First-principles data

Q: What does PBEsol ΔSCF on HSE06 geometries give for an Al atom (bonded to 5 O at 1.80 to 2.06 Å; 1.7 Å into the amorphous HfO2 from the SiO2/HfO2 interface nearest the channel's upper face) in a stack of Al-doped HfO2/SiO2 on Si(001) (remark: atoms' shifts narrowly missed their lab check; one small model of the interface; a final state kept from drawing electrons into an empty level)?
A: The Al 2p BE (vs. Si VBM, calibrated to one measured peak) is 75.45 eV.

Q: What does ωB97X-D3(BJ) give for gaseous CH2(SiH3)2 (name: 1,3-disilapropane)?
A: The sum of Hirshfeld atomic charges within each SiH3 group is 0.09 e and the total Hirshfeld charge of the CH2 moiety is -0.17 e.

Task: estimate the transition-state theory on rev-vdW-DF2//r2SCAN+rVV10 result for the reaction Ta(NMe2)5 → Ta(NMe2)4* + NMe2* (Ta(NMe2)5 = pentakis(dimethylamido)tantalum) at a full inhibitor layer of aniline (bound by aniline → C6H6N* + ½ H2; 1.9 per nm²), less one molecule per cell, on clean Ru(0001) (10 Pa gas pressure, 1.57 nm² cell) (remark: not checked against measurements; an unconfirmed saddle; with estimated vibrations).
Answer: log k (base 10, k in s⁻¹) for the surface reaction from the adsorbed state at 250 °C 2.0

Task: estimate the DFT-r2SCAN result for an O atom (bonded to 1 In and 3 Zn at 1.98 to 2.21 Å) in a-InGaZnO4 (defect-free, melt-quenched sample 5) (remark: such values missed their lab check; a learned potential made the glass).
Answer: oxygen-17 quadrupolar coupling C_Q 4.08 MHz and η (EFG) 0.45

Q: What does a mean-field microkinetic model on RPBE//rev-vdW-DF2 (worse than guessing on published processes) give for the Mo3Si film grown by thermal ALD from sequential MoO2Br2 and Si2H6 exposures, in that order, on Si-terminated Mo3Si(110) (doses: 10 Pa for 2 s then 100 Pa for 10 s, with 5 s purges) (remark: this model missed its lab check; some by-products' volatility is assumed; saturation is unsure, as dense layers rebuild the surface; no growth of Mo3Si, with solid SiO2 favoured; that may be false, as this functional puts deposition too far uphill)?
A: The net number of Mo atoms deposited per unit area per cycle at 400 °C is 0.022 atoms/nm² and the net number of Si atoms deposited per unit area per cycle at 400 °C is 0.044 atoms/nm².

Task: estimate the B2GP-PLYP-D3(BJ)//ωB97X-D3(BJ) result for electron-impact ion-pair formation of Si⁺ and Br⁻ from gas-phase SiBr (remark: not checked against measurements).
Answer: 0 K thermochemical limit for the reaction 8.47 eV

Q: What does DFT-r2SCAN give for N interstitial in a TaC(001)/monoclinic HfO2(001)/TaC(001) stack (interface 1, 2.0 Å from the electrode's surface plane, 7.5×10¹³ /cm²) (remark: one site in one model; the defect moves or rebonds away from this site; another form of the defect shifts it differently; only its sign was checked against measurements)?
A: The Δφbn (positive if EWF rises) is 0.41 eV.

Q: What does rev-vdW-DF2 give for AlClI2 adsorbed on θ-CuAl2(001) with Al termination (remark: this method missed its lab check)?
A: The binding energy to the surface (negative if bound) is -2.11 eV and the formation energy referenced to solid Al and gas-phase HCl, HI and H2 is -4.91 eV.

Task: estimate the PBEsol on r2SCAN geometries result for substitutional Al on the Ni site in amorphous Zr61Ni39 (site average) (remark: not checked against measurements; a learned potential made the glass; only 2 sites gave a value).
Answer: site-substitution energy against elemental bulk Al and Ni 0.06 eV

Task: estimate the RPBE//r2SCAN+rVV10 result for the reaction aniline → NHPh* + H* (by N-H scission, with further changes of bonds) on clean C54-TiSi2(001) surface (1.57 nm² periodic slab model) (remark: not checked against measurements; other bonds change too; the slab has a lower form).
Answer: ΔE, separated reactants → adsorbed products -0.01 eV

Q: What does HSE06 on r2SCAN geometries give for an O atom (bonded to 1 In, 2 Ga and 1 Zn; 3.18 Å from the defect) at an O vacancy (charge 0; the missing O was bonded to 2 In and 2 Ga; nearest metals In at 1.9 Å, Ga at 2.2 Å, In at 2.3 Å, Ga at 2.4 Å and In at 2.9 Å) in amorphous phase of In-Ga-Zn-O with 3:2:1 cation stoichiometry (remark: such values missed their lab check; a learned potential made the glass)?
A: The oxygen-17 quadrupolar coupling C_Q is 3.26 MHz.

Task: estimate the DFT-PBEsol result for decohesion at a (0001) layer of interstitial carbon atoms in Co (P6_3/mmc) (Γ_C = 4.78 nm⁻² (1 per 4 primitive 2D cells), cell charge q = 0, cleaved between atomic planes spaced by 1.98 Å) (remark: not checked against measurements).
Answer: change in rigid work of separation per C atom relative to the pure crystal 0.50 eV, critical cleavage stress σc for rigid separation 42.6 GPa and relative change in cohesive strength (peak traction) vs. the pure crystal 17.5 %

Task: estimate the DFT-r2SCAN result for BaPdAs2 (Cmcm) (r2SCAN structure, axes c < a < b).
Answer: average Fermi velocity 6.98 ×10⁵ m/s

Q: What does r2SCAN+rVV10 give for the removal of one surface atom as SiCl4(g) on initially bare α-quartz SiO2(0001), closed by siloxane bridges, after replacing 2.8 O per nm² by 2 Cl each (1.44 nm² cell) (remark: not checked against measurements; a rebuilt layer, which a real surface needn't reach; an upper bound)?
A: The lowest removal energy found among the sites, with any ligands supplied by the surface is 0.93 eV.

Task: estimate the DFT-r2SCAN result for La on C's site in 4H-SiC (P63mc) (4H polytype, hexagonal (h) C site, charge -1, La relaxed off the site).
Answer: smallest eigenvalue of the on-site force-constant matrix of La 13.4 eV/Å², on-site force constant of La along the intermediate principal axis 15.7 eV/Å² and largest eigenvalue of the on-site force-constant matrix of La 18.1 eV/Å²

Q: What does r2SCAN+rVV10 give for an unsupported (11-20) nanosheet of 10 cation layers taken from the wurtzite polymorph of GaN (P6_3mc) (1 H2O adsorbed on each surface per 29 Å² cell) (remark: not checked against measurements; sensitive to the arrangement of H; the k-mesh can miss a band edge)?
A: The bulk-referenced electron affinity (average of the two surfaces) is 4.65 eV.

Task: estimate the r2SCAN-D4//ωB97X-D3(BJ) result for the gas-phase dissociative ionization e⁻ + Nb(O)H2 → Nb(O)H⁺ + H + 2 e⁻ (remark: not checked against measurements).
Answer: 0 K thermochemical limit for the reaction 10.54 eV

Q: What does harmonic transition-state theory on RPBE//rev-vdW-DF2 give for the surface reaction CH3N_ads → CH3_ads + N_ads on single-crystal Ir(111)?
A: The base-10 logarithm of the forward reaction rate constant in s⁻¹ at 200 °C is -5.3, the base-10 logarithm of the forward reaction rate constant in s⁻¹ at 300 °C is -2.0, the base-10 logarithm of the forward reaction rate constant in s⁻¹ at 400 °C is 0.3 and the log10 of the site-normalized backward rate constant in s⁻¹ at unit coverages, 300 °C is -0.1.

Task: estimate the a collision-limit estimate on CCSD(T)//PBE0-D3(BJ) result for the gas-phase reaction HfCl2(OiPr)2 → HfCl(OiPr)2 + Cl (remark: not checked against measurements).
Answer: log10(k∞,max/s⁻¹) at 200 °C -39.9, log10(k∞,max/s⁻¹) at 300 °C -30.0 and log10(k∞,max/s⁻¹) at 400 °C -23.0

Task: estimate the r2SCAN+rVV10 result for Pt(MeCp)Me3 adsorbed on fluorinated β-Ga2O3(010), with 2.9 terminal F and 8.7 bridging F per nm² (coverage 0.73 per nm², intact) (remark: the surface is metastable, as it has a lower form; a bond of the surface opens).
Answer: net QTAIM charge of the adsorbate 0.44 e and shift in the local vacuum level above the surface upon adsorption -1.38 eV

Task: estimate the B2GP-PLYP-D3(BJ)//ωB97X-D3(BJ) result for dissociative electron capture by gaseous NHCl to give NCl + H⁻ (remark: not checked against measurements).
Answer: 0 K thermochemical limit for the reaction 2.71 eV

Task: estimate the PBE0-D3(BJ) result for the gas-phase reaction Ga(Me-amd)3 + H2O → Ga(OH)(Me-amd)2 + HMe-amd (Me-amd: N,N'-dimethylacetamidinato).
Answer: absolute wavenumber of the transition state's imaginary normal mode 465 cm-1, r‡(O···H), breaking 1.132 Å, r‡(Ga···N), breaking 3.060 Å, transition-state N-H bond length (bond being formed) 1.360 Å and transition-state Ga-O bond length (bond being formed) 1.930 Å

Q: What does r2SCAN+rVV10 give for an unsupported 13-cation-layer slab model of the (10-10) surface of α-Al2O3 (corundum, R-3c) (Miller indices referred to a 4.8 × 4.8 × 13.0 Å cell, clean surface) (remark: not checked against measurements)?
A: The specific surface energy (mean of both faces) is 2.66 J/m^2, the energy relative to the bulk α (corundum, R-3c) phase is 393.0 meV per cation and the size of the vacuum-level shift from one face to the other is 0.00 eV.

Q: What does harmonic transition-state theory on optB88-vdW//rev-vdW-DF2 give for Cp–SiI2 bond scission in adsorbed cyclo[CH(SiI2)CHCHCHCH] on Ni-terminated δ-Ni2Si(100) (both fragments adsorbed, axes b < a < c) (remark: the same calculation in rev-vdW-DF2 missed its lab check on barriers)?
A: The base-10 logarithm of the forward reaction rate constant in s⁻¹ at 200 °C is 2.1, the base-10 logarithm of the forward reaction rate constant in s⁻¹ at 300 °C is 4.3 and the base-10 logarithm of the forward reaction rate constant in s⁻¹ at 400 °C is 5.8.